{"compound": "Y₄N₃(11-20) surface", "space_group": "R-3m", "system": "8.6 Å film", "method": "r²SCAN", "density of states within about 0.2 eV of the Fermi level [states/eV per atom]": 0.676}
{"compound": "BeCd₂ZnS₄(11-20) surface", "space_group": "R3m", "system": "9.6 Å film", "method": "r²SCAN", "surface energy [J/m²]": 0.30}
{"compound": "ordered InGaS₁.₅Se₁.₅", "space_group": "Cm", "system": "neutral native Ga interstitial (Gaᵢ), 30-atom cell, from the pure elements", "method": "HSE06+D3(BJ)", "remark": "doubtful: it includes the strain energy of another functional's geometry", "formation energy [eV]": -0.01}
{"compound": "ordered GaP₀.₂₅As₀.₅Sb₀.₂₅", "space_group": "Amm2", "system": "Ge dopant on a P site (Ge_P), 1 in 4", "method": "r²SCAN", "lattice constant a [Å]": 4.061, "lattice constant b [Å]": 8.082, "lattice constant c [Å]": 11.57, "mean distance from the doped site to its 4 nearest neighbours [Å]": 2.471, "change in volume per atom [%]": 0.620}
{"compound": "SrIn2I4", "space_group": "C2/m", "system": "(100) surface, 18.2 Å film", "method": "HSE06", "mean distance to the nearest neighbour [Å]": 3.267, "distance between the film's outermost nuclei [Å]": 17.03, "shortest distance between two atoms [Å]": 3.235}
{"compound": "Ag₃Te(311) surface", "space_group": "Pm-3m", "system": "7.7 Å film", "method": "r²SCAN", "ionization potential [eV]": 5.31}
{"compound": "ordered Cs₀.₅Rb₀.₅YSe₂", "space_group": "P-6m2", "system": "neutral Se vacancy (V_Se) (site 2 of 2), 32-atom cell, from the pure elements", "method": "MACE-MPA-0 (machine-learned potential)", "formation energy [eV]": 4.08}
{"compound": "magnesium orthosilicate (Mg₂SiO₄)", "space_group": "I4₁/amd", "measured": "Mg2SiO4 (forsterite, Pnma): band gap = 8.7 eV (300 K, normal-incidence specular reflectance)", "method": "PBE0", "calculated widest gap near the Fermi level [eV]": 7.770, "calculated gap between filled and empty levels [eV]": 7.770}
{"compound": "Hf₂Sn₂Ge₄SO₁₅", "space_group": "Cm", "system": "far pair", "method": "PBEsol", "interaction energy of the pair (negative for attraction) [eV]": -0.549}
{"compound": "YSc₂Al", "space_group": "P4/mmm", "system": "neutral Al vacancy (V_Al), 32-atom cell", "method": "r²SCAN", "mean outward shift of the defect site's first shell of neighbours [Å]": 0.075, "largest shift of a host atom [Å]": 0.150}
{"compound": "ZrCoSi", "space_group": "Pnma", "system": "Al dopant on a Si site (Al_Si), 1 in 8", "method": "r²SCAN", "lattice constant a [Å]": 6.476, "lattice constant b [Å]": 3.876, "lattice constant c [Å]": 7.063, "mean distance from the doped site to its 9 nearest neighbours [Å]": 2.640, "change in volume per atom [%]": 0.988}
{"compound": "Cd₃SSeTe(100) surface", "space_group": "Imm2", "system": "6.5 Å film", "method": "HSE06@PBE", "calculated smallest direct gap [eV]": 1.954}
{"compound": "HfWSi2C4", "space_group": "P3m1", "method": "OFR2", "density of states within about 0.2 eV of the Fermi level [states/eV per atom]": 0.317}
{"compound": "In₃Ga₃S₂Se₄", "space_group": "P3m1", "system": "Sb dopant on a Se site (Sb_Se) (site 1 of 4), 1 in 12", "method": "HSE06+D3(BJ)", "calculated widest gap near the Fermi level [eV]": 0.678, "calculated gap between filled and empty levels [eV]": 0.000}
{"compound": "Mg₄RhNi(110) surface", "space_group": "P4/mmm", "system": "6.6 Å film", "method": "r²SCAN", "mean distance to the nearest neighbour [Å]": 2.592, "distance between the film's outermost nuclei [Å]": 4.587, "shortest distance between two atoms [Å]": 2.454}
{"compound": "BaLa₂Zn₃", "space_group": "P4/mmm", "system": "neutral Zn-on-La antisite (Zn_La), 24-atom cell, from the pure elements", "method": "BEEF-vdW", "remark": "doubtful: it includes the strain energy of another functional's geometry", "formation energy [eV]": 1.25}